Simulation summary

Crystal	Case	Method	Remark	Thermodynamic threshold (T = 0 K) [eV]
gas-phase dissociative electron attachment e⁻ + Ru(CO)(CNMe) → Ru(CNMe)⁻ + CO	CNMe: methyl isocyanide	B2GP-PLYP-D3(BJ)//ωB97X-D3(BJ)	not checked against measurements; a ground state's spin is unsure; spin-contaminated	1.65
gas-phase dissociative electron attachment e⁻ + triaz → (CH3)2CHNNN + iPr⁻	parent molecule: the neutral radical of the 1,3-diisopropyltriazenido ligand	B2GP-PLYP-D3(BJ)//ωB97X-D3(BJ)	not checked against measurements	0.63